Computed values

Calculations on the (010) facet of Au$_{2}$NiLa$_{2}$ (C2/m) (slab thickness = 8.0 Å) with TASK yield a DOS near E$_{F}$ (about ±0.2 eV) of 0.549 states/eV per atom.
With r²SCAN, we obtain for the (101) surface of Ru2CoCuAl2 (P4/mmm) (8.3 Å film) a DOS near E$_{F}$ (about ±0.2 eV) of 0.972 states/eV per atom.
Calculations on a (010)-oriented film of Zr$_{2}$O (thickness ~8 Å, Ti replacing the outermost Zr atoms) with HSE yield a DOS near E$_{F}$ (about ±0.2 eV) of 0.243 states/eV per atom, a spin polarization ratio near the Fermi energy of 6.86 % and a largest atomic spin magnetic moment of 1.002 μ_B.
Calculations on the (100) surface of La2Sc2Ge2N (I4/mmm) (4.4 Å film) with r²SCAN yield a DOS near E$_{F}$ (about ±0.2 eV) of 0.984 states/eV per atom.
Calculations on the (001) facet of Sc$_{2}$SbSe (Pmmn) (slab thickness = 20.7 Å) with GGA-PBEsol yield a DOS near E$_{F}$ (about ±0.2 eV) of 0.535 states/eV per atom.
Calculations on In$_{2}$ZnLa$_{3}$ (P4/mmm) with r2SCAN+SOC yield a DOS near E$_{F}$ (about ±0.2 eV) of 0.799 states/eV per atom.
Calculations on In$_{5}$AgAu$_{3}$ (I$\bar{4}$m2) with GGA-PBEsol yield a DOS near E$_{F}$ (about ±0.2 eV) of 0.334 states/eV per atom, a G$_{Hill}$ of 15.06 GPa, a Hill-averaged Young's modulus of 42.46 GPa, an elastic tensor component C$_{11}$ of 108.0 GPa, an elastic tensor component C$_{12}$ of 54.50 GPa and an elastic tensor component C$_{13}$ of 69.63 GPa.
With r2SCAN+SOC, we obtain for Zr$_{5}$Te$_{4}$ (I4/m) a DOS near E$_{F}$ (about ±0.2 eV) of 0.591 states/eV per atom.
Calculations on the (110) facet of Zr$_{5}$Se$_{4}$ (I4/m) (slab thickness = 7.3 Å) with r2SCAN+SOC (remark: doubtful) yield a DOS near E$_{F}$ (about ±0.2 eV) of 0.407 states/eV per atom.
Calculations on PtMnGe (P$\bar{6}$m2) with PBEsol+SOC yield a DOS near E$_{F}$ (about ±0.2 eV) of 0.481 states/eV per atom, a largest atomic spin magnetic moment of 3.416 μ_B and a maximum absolute site-resolved orbital moment m$_{orb}$ of 0.032 μ_B.
With r2SCAN+D3(BJ), we obtain for the (11$\bar{2}$0) facet of V$_{2}$TiC$_{2}$ (R$\bar{3}$m) (slab thickness = 10.3 Å) a DOS near E$_{F}$ (about ±0.2 eV) of 0.548 states/eV per atom.
With BEEF-vdW, we obtain for the (010) facet of Sn$_{5}$In (Cmmm) (slab thickness = 21.6 Å) (remark: doubtful) a DOS near E$_{F}$ (about ±0.2 eV) of 0.591 states/eV per atom.
Calculations on Ni$_{3}$Ir (P4/mmm) with HSE (remark: doubtful: the cells may be in different spin or electronic states, so their differences needn't come from the stated change) yield a DOS near E$_{F}$ (about ±0.2 eV) of 0.564 states/eV per atom, a spin polarization ratio near the Fermi energy of -38.56 % and a largest atomic spin magnetic moment of 1.025 μ_B.
Calculations on a freestanding sheet of PbLu$_{2}$Cl$_{2}$ (R$\bar{3}$m) (1L) with LDA yield a DOS near E$_{F}$ (about ±0.2 eV) of 0.208 states/eV per atom.
With HSE, we obtain for a (10-10) film of PtAg5 (about 13 Å thick ({11-20} on the underlying hexagonal axes)) a DOS near E$_{F}$ (about ±0.2 eV) of 0.227 states/eV per atom.
Calculations on Ga$_{2}$Ru$_{2}$Sc (P4/mbm) with r2SCAN+SOC yield a DOS near E$_{F}$ (about ±0.2 eV) of 0.348 states/eV per atom.
Calculations on the (101) facet of MoSi2-type PdTi$_{2}$ (I4/mmm) (slab thickness = 14.7 Å) with LDA yield a DOS near E$_{F}$ (about ±0.2 eV) of 0.956 states/eV per atom.
Calculations on Ga$_{2}$Co$_{4}$Ca$_{3}$ (C2/m) with r²SCAN yield a DOS near E$_{F}$ (about ±0.2 eV) of 0.397 states/eV per atom, a spin polarization ratio near the Fermi energy of 11.57 % and a largest atomic spin magnetic moment of 1.411 μ_B.
Calculations on a (100)-oriented film of Al$_{8}$Cu (t$_{film}$ ≈ 8 Å, surface ∥ parent {110}_cubic, outermost Al → Ti) with HSE yield a DOS near E$_{F}$ (about ±0.2 eV) of 0.463 states/eV per atom.
Calculations on the (11$\bar{2}$0) facet of MoWNb$_{2}$C$_{4}$ (P3m1) (slab thickness = 4.4 Å) with GGA-PBEsol yield a DOS near E$_{F}$ (about ±0.2 eV) of 0.645 states/eV per atom.
Calculations on ScY$_{2}$Te$_{2}$ (P4/mbm) with HSE12s yield a DOS near E$_{F}$ (about ±0.2 eV) of 0.685 states/eV per atom.
Calculations on the (10$\bar{1}$1) facet of GaIn$_{2}$Sr$_{4}$ (R$\bar{3}$m) (slab thickness = 14.3 Å) with r²SCAN yield a DOS near E$_{F}$ (about ±0.2 eV) of 0.950 states/eV per atom.
Calculations on Ca6Mg2N (Fm-3m) with OFR2 yield a DOS near E$_{F}$ (about ±0.2 eV) of 0.836 states/eV per atom.
Calculations on the (11-20) surface of ZrInSeS (R3m) (3.6 Å film) with optB86b-vdW yield a DOS near E$_{F}$ (about ±0.2 eV) of 0.523 states/eV per atom.
With MS0, we obtain for the (10-10) surface of MgIn2P2 (P63/mmc) (13.6 Å film) a DOS near E$_{F}$ (about ±0.2 eV) of 0.418 states/eV per atom.
With GGA-PBEsol, we obtain for the (010) facet of Ag$_{5}$Pd (Cmmm) (slab thickness = 12.0 Å) a DOS near E$_{F}$ (about ±0.2 eV) of 0.297 states/eV per atom.
With HSE, we obtain for AlInPd$_{2}$Ba (P4/nmm) (remark: doubtful) a DOS near E$_{F}$ (about ±0.2 eV) of 0.524 states/eV per atom.
With r2SCAN+rVV10, we obtain for the (111) surface of CrRh3 (Pm-3m) (6.5 Å film) a DOS near E$_{F}$ (about ±0.2 eV) of 1.187 states/eV per atom, a spin polarization ratio near the Fermi energy of 20.96 % and a largest atomic spin magnetic moment of 3.318 μ_B.
Calculations on the (0001) facet of Sc$_{3}$YMg$_{3}$ (P6$_{3}$/m) (slab thickness = 10.5 Å) with r2SCAN+D3(BJ)-ATM yield a DOS near E$_{F}$ (about ±0.2 eV) of 1.602 states/eV per atom.
With GGA-PBEsol, we obtain for the (11$\bar{2}$0) facet of Mo$_{2}$CSi (P$\bar{6}$m2) (slab thickness = 5.9 Å) a DOS near E$_{F}$ (about ±0.2 eV) of 0.522 states/eV per atom.
Calculations on the (001) facet of Ag$_{5}$Pd$_{4}$ (I4/mmm) (slab thickness = 6.0 Å) with LDA (remark: doubtful) yield a DOS near E$_{F}$ (about ±0.2 eV) of 0.575 states/eV per atom.
Calculations on the (001) facet of NbZrSb (I4/mmm) (slab thickness = 22.3 Å) with GGA-PBEsol yield a DOS near E$_{F}$ (about ±0.2 eV) of 0.663 states/eV per atom.